DFT results

| formula | space group | system | functional | remark | result | experiment |
|---|---|---|---|---|---|---|
| SbB4As3O16 | I-4 | neutral O vacancy, O-rich | r²SCAN | - | defect formation energy 2.03 eV | - |
| KSr2NClF | P3m1 | (11-20) surface | r²SCAN | - | surface energy γ 0.66 J/m^2 | - |
| YGe | Cmcm | - | r²SCAN | - | rigidity modulus 36 GPa; Young's modulus E 93 GPa | - |
| tetragonal Al3FeMn2 | P4/mmm | - | r²SCAN | - | calculated bandgap energy 0.00 eV | - |
| cubic NiTi2W | Fm-3m | - | r²SCAN | - | rigidity modulus 84 GPa; Young's modulus E 218 GPa | - |
| tetragonal GaO6ScTe | P42nm | - | r2SCAN+rVV10 | - | electron density-of-states effective mass 0.42 m_e; hole density-of-states effective mass 1.77 m_e; smallest splitting between the lowest and next conduction bands near the conduction band minimum 0.72 eV; smallest principal value of the conduction-band effective mass tensor 0.42 m_e; largest principal value of the conduction-band effective mass tensor 0.43 m_e; abs(E_c↑ − E_c↓) 0.00 eV | - |
| triclinic GaGe2Lu3Mg2O12 | P1 | (001) surface | r²SCAN | may be polar | surface energy γ 1.56 J/m^2 | - |
| monoclinic BiCu4Na2O8 | P21/c | (120) surface | RPBE | relaxed again to a b axis 6% longer than its try's | energy of oxygen adsorption with the revised Perdew–Burke–Ernzerhof (RPBE) functional 2.79 eV; ΔE_OOH* (RPBE) 3.92 eV; relative adsorption energy E_ad(O) − E_ad(OOH) at the RPBE level -1.14 eV | - |
| HoInS2 | R-3m | - | HSE06 | 4f levels left out | calculated bandgap energy 1.45 eV | - |
| Na3Ca2SbO6 | Fddd | - | r²SCAN | - | D_calc 3.96 g/cc; formation energy with respect to competing phases -32 meV/atom; energy of cohesion 4.57 eV atom⁻¹ | - |
| triclinic AlCd15PTe31Zn16 | P1 | - | HSEsol | - | volume per atom 30.4 A^3/atom | - |
| Be4GeSi3N8 | P1 | - | r2SCAN, without spin-orbit coupling, over all directions | - | average electron effective mass 0.66 m_e | - |
| hexagonal Li5Mn3N3 | P-62m | - | HSE06 | - | calculated bandgap energy 0.00 eV | - |
| monoclinic BeCu2SiTe4 | Pc | - | r2SCAN+rVV10 | - | rigidity modulus 33 GPa; Young's modulus E 84 GPa | - |
| GdGe39SbTe8Se31 | P1 | - | r²SCAN | - | volume per atom 25.9 A^3/atom | - |
| orthorhombic potassium disulfide (K2S2) | Cmce | - | r2SCAN+rVV10 | - | bulk elastic modulus 18 GPa | - |
| orthorhombic FeO3Te | Pnma | - | r2SCAN+U | - | D_calc 6.10 g/cc; formation energy with respect to competing phases 56 meV/atom | - |
| tetragonal CuOTeY | P4/nmm | - | HSE06 | - | formation energy from the elements -2.02 eV atom⁻¹ | - |
| orthorhombic Se7Ta3 | Pmmn | - | r2SCAN+rVV10 | - | calculated bandgap energy 0.00 eV | - |
| tetragonal AgLa15O24 | I4/m | (111) surface | r²SCAN | - | E_vac − E_VBM 4.97 eV | - |
| triclinic AgO4W | P-1 | - | r2SCAN+U | - | calculated bandgap energy 0.40 eV | - |
| hexagonal Rh2Y | P63/mmc | (11-23) surface | r²SCAN | - | surface energy γ 1.90 J/m^2 | - |
| columbite titania | - | - | r2SCAN+rVV10 | - | D_calc 4.35 g/cc; formation energy with respect to competing phases -148 meV/atom; energy of cohesion 6.92 eV atom⁻¹ | density = 4.39 g/cm³ (srilankite); TiO2 (phase not stated): cohesive energy = 6.45 eV per atom (heats of formation) |
| rhombohedral HfSrZn3 | R-3m | - | r2SCAN+rVV10 | - | D_calc 6.73 g/cc; formation energy with respect to competing phases 4 meV/atom; energy of cohesion 3.00 eV atom⁻¹; electronic DOS g(E_F) 0.51 per eV per atom | - |
| orthorhombic CaInSe8Y3Zn | Pmn21 | - | the study of doping limits (r2SCAN+rVV10, against HSE06's band edges) | - | E_F − E_V at the p-type doping limit 1.15 eV; n-type doping limit below the conduction band minimum 0.97 eV; lower of the two doping limits, each measured into the gap from its band edge 0.97 eV | - |
| tetragonal O2Pb3Y2 | I4/mmm | (001) surface | r²SCAN | - | vacuum work function 4.08 eV | - |
| orthorhombic Ba2MnO3 | Pnma | (210) surface | r²SCAN | - | adsorption energy of the undissociated H2 molecule with the r²SCAN meta-GGA -0.12 eV | - |
| Pt2In2Al | P-3m1 | - | r²SCAN | - | formation energy from the elements -0.73 eV atom⁻¹ | - |
| orthorhombic Ge6PtY2 | Cmce | - | r²SCAN | - | magnetic moment 0.00 μB per atom | - |
| monoclinic Cu2ScSe2Te2Y | P21/m | H interstitial (H_i) | r2SCAN, against HSE06's band edges | - | E_C − E_D 0.76 eV; min(E_T − E_V, E_C − E_T) for the deepest defect level 0.26 eV; acceptor ionization energy 0.26 eV; ΔE_form(H_i, q = +1) at the VBM 1.57 eV | - |
| orthorhombic BaFHgKSSe | Pmmn | - | G0W0@r2SCAN (with r2SCAN's spin-orbit coupling added) | - | calculated direct QP gap (G₀W₀+SOC) 2.20 eV; calculated offset of the smallest direct gap above the band gap in G0W0 with SOC 0.01 eV | - |
| monoclinic lead hexathiohypodiphosphate (Pb2P2S6) | P21/c | S vacancy (VS) | the study of a defect in DD-RSH-CAM (with r2SCAN's lattice and size correction) | - | DD-RSH-CAM donor ionization energy 2.18 eV; depth of the deepest S vacancy level from the nearest band edge (DD-RSH-CAM) 1.07 eV | - |